## amorphous InGaZnO4 of low density (5.24 g/cm³), In atom (bonded to 5 O; 3.43 Å from the defect) at an O vacancy (charge +2; the missing O was bonded to 2 In and 1 Ga; nearest metals In at 2.4 Å, Ga at 2.5 Å, In at 2.6 Å, Ga at 3.2 Å and In at 3.4 Å)
LAK on r2SCAN geometries results
remark: such values missed their lab check, which had only other elements; a learned potential made the glass
quadrupole coupling C_Q of ¹¹⁵In: 184 MHz